Calculations on one impact of a neutral 25 eV Cl atom on Si(100)-(2×1), with one Br on each dimer atom (incident along the normal, on a line that passes 0.93 Å from Br 2.1 Å above the top and 0.70 Å from Si at the top, slab at 0 K, at the moment of the greatest force on the projectile) with r2SCAN+rVV10 on r2SCAN geometries (remark: not checked against measurements; one trajectory, not a mean) yield a PE vs. resting slab + distant projectile of 10.76 eV.